crystal, system, functional, (0/+1) donor level above the valence band [eV], (0/+1) donor level below the conduction band [eV], (-1/0) acceptor level above the valence band [eV], (-1/0) acceptor level below the conduction band [eV]
wurtzite AlN, hafnium-for-aluminum substitution complexed with a gallium-for-aluminum substitution (Hf_Al–Ga_Al), hybrid DFT (HSE06), 4.95, 0.65, 5.03, 0.56